Simulation summary

MnTi$_3$O$_8$ in Cmmm by r²SCAN+U => magnetic moment 0.00 μB/atom
Ba$_4$Sb$_2$O in I4mm, start: r²SCAN by GW (G0W0 from r²SCAN) => theoretical band gap 1.56 eV
LiBe$_2$GaS$_4$ in I-4 by HSE => volume 16.7 Å³/atom
Ta$_6$NiRh(211) surface in Pm-3, spin-paired calculation by r²SCAN => surface energy 2.81 J/m2
In$_4$GeTe$_4$ in Pa-3 by r²SCAN+rVV10 => volume 32.4 Å³/atom
NaBa$_2$BiTe in P4/nmm, neutral Te-site vacancy, Te-rich by r²SCAN+rVV10 => formation energy 4.63 eV
Li$_2$NbNi$_9$Cu$_2$Sb$_4$ in I4/mmm by r²SCAN => formation energy -0.22 eV/atom
Li3Ti3V5Co8Si8 in Pmm2, (001) surface, no spin by r²SCAN (remark: may be polar) => surface energy 2.54 J/m2